Computed values

crystal	case	theory	remark	result
hydroxylated m-HfO₂(-111) with terminal and bridging OH coverages of 2.3 and 2.3 nm⁻²	surface Hf atom (bonded to 6 O, and to Cl of the adsorbate; 1.5 Å below the adsorbate-free surface's top heavy atom; one of 2 alike) beside intact adsorbed Si2Cl6, adsorbate coverage of 0.76 per nm²	r²SCAN ΔSCF on r²SCAN+rVV10 geometries	its lab check passed, but had no case like this; partly dissociated, with a bond stretched by over 18%; at best metastable, as a reacted form is lower; less sure for a transition metal in a compound	XPS chemical shift of Hf 4f7/2 from the substrate component 0.23 eV; Hf 4f7/2 initial-state shift vs. the substrate line 0.17 eV; final-state relaxation term in BE(Hf 4f7/2) − BE(substrate Hf 4f7/2) 0.06 eV
(101) face of alpha-cristobalite SiO₂ carrying 4.9 hydroxyls per square nanometre as single silanols	Hf atom (in C12H15HfO; bonded to O and 10 C, and to O of the surface) of the adsorbed product of the step O-Hf(MeCp)2(OMe)* + H2O → O-Hf(MeCp)2(OH)* + MeOH (earlier: Hf(MeCp)2Me(OMe) binds at O-H and loses Me as CH4), adsorbate coverage of 0.61 per nm²	PBEsol ΔSCF on r²SCAN+rVV10 geometries	not checked against measurements; the product may have lower forms; less sure for a transition metal in a compound	core-level Hf 4f7/2 binding-energy shift (relative to Hf bonded to O and 11 C in gaseous Hf(MeCp)2Me(OMe)) 1.05 eV